Formula  Symmetry  Functional  Result
lanthanum yttrium oxide (LaYO<sub>3</sub>)  P3m1  PET-MAD-S 1.6 (machine-learned potential)  volume per atom 15 Å3/atom
O8 Si3 Ti1  C2/m  DFT-PBE  D<sub>calc</sub> 4.147 g/cm³; average nearest-neighbor distance 1.799 Å; a 8.632 Å; b-axis lattice constant 5.560 Å; lattice parameter c 4.340 Å; cell angle beta (conventional cell) 90.84 degrees